formula; case; theory; center-to-ligand d_min(P–O) [Å]; longest center-to-ligand P–O distance [Å]; smallest angle subtended at phosphorus by two bonded oxygen atoms [degrees]; maximum O-P-O angle [degrees]
gaseous PO(OMe)2⁻; singlet, anion of: dimethoxooxophosphorus; ωB97X-D3(BJ); 1.516; 1.719; 98; 106